Within PET-MAD-S 1.6+D3(BJ) (machine-learned potential), Au2Al2Se3Te in C2, no. 5 is found to have an E_form of -0.50 eV atom⁻¹.
Within PBEsol, CoAl3 in P4/mmm, no. 123 is found to have an E_form of -0.22 eV atom⁻¹. Experiment gives CoAl3 (phase not stated) a formation enthalpy of -36.4 kcal/mol (298 K).
CsCoP3O9 in P1, no. 1 was studied in PBE+U, where its E_form equals -2.53 eV atom⁻¹.
Within MS2, HP-LaPdSn (remark: doubtful: it includes the strain energy of another functional's geometry) is found to have an E_form of -1.01 eV atom⁻¹.